DD-r2SCANH with spin-orbit coupling gives NaInBr2 (#166) an excess of the least direct gap over the band gap by DD-r2SCANH of 0.51 eV. DD-r2SCANH with spin-orbit coupling gives Na5As2H (P4mm) an excess of the least direct gap over the band gap by DD-r2SCANH of 0.00 eV. DD-r2SCANH with spin-orbit coupling gives CaHfS3 (#63) an excess of the least direct gap over the band gap by DD-r2SCANH of 0.38 eV. DD-r2SCANH with spin-orbit coupling gives NaIrSnH6 (#216) an excess of the least direct gap over the band gap by DD-r2SCANH of 0.04 eV. DD-r2SCANH with spin-orbit coupling gives K2TlAs5S9 (#1) an excess of the least direct gap over the band gap by DD-r2SCANH of 0.03 eV. DD-r2SCANH with spin-orbit coupling gives PbSb2S4 (R-3m) an excess of the least direct gap over the band gap by DD-r2SCANH of 0.00 eV. DD-r2SCANH with spin-orbit coupling predicts that double perovskite Ba2LuBiO6 has an excess of the least direct gap over the band gap by DD-r2SCANH of 0.12 eV. DD-r2SCANH with spin-orbit coupling gives Li2ThN2 (#147) an excess of the least direct gap over the band gap by DD-r2SCANH of 0.14 eV. DD-r2SCANH with spin-orbit coupling gives KBi(CO3)2 (#148) an excess of the least direct gap over the band gap by DD-r2SCANH of 0.08 eV. DD-r2SCANH with spin-orbit coupling gives BiBr3 (#12) an excess of the least direct gap over the band gap by DD-r2SCANH of 0.00 eV. DD-r2SCANH with spin-orbit coupling gives Ba2ZnO3 (#63) an excess of the least direct gap over the band gap by DD-r2SCANH of 0.06 eV. DD-r2SCANH with spin-orbit coupling predicts that Zn2NBr (#33) has an excess of the least direct gap over the band gap by DD-r2SCANH of 0.00 eV. DD-r2SCANH with spin-orbit coupling predicts that LiSrP (#194) has an excess of the least direct gap over the band gap by DD-r2SCANH of 0.14 eV. DD-r2SCANH with spin-orbit coupling predicts that Pb3Te2I2 (#166) has an excess of the least direct gap over the band gap by DD-r2SCANH of 0.00 eV.